Task: estimate the r2SCAN+rVV10 result for the added Co atom (originally bonded to 4 Cl) carrying 1 NMe3 on CoCl<sub>2</sub>(10-14) carrying one additional CoCl<sub>2</sub> formula unit (1.49 nm² slab cell).
Answer: Bader charge of the Co atom 1.16 e, total Bader charge on the ligands 0.17 e, Co atom outward displacement 0.65 Å, shortest surface bond of the Co atom 2.22 Å and number of surface bonds retained by the Co atom 3

Task: estimate the r2SCAN+rVV10 result for a cobalt dopant on a germanium site in cristobalite-like germanium(IV) selenide (I-42d, No. 122) (remark: this charge state isn't settled).
Answer: Bader charge of the Co atom in charge state +1 0.53 e, Bader charge of the Co atom in charge state 0 0.68 e and Bader charge of the Co atom in charge state -1 0.78 e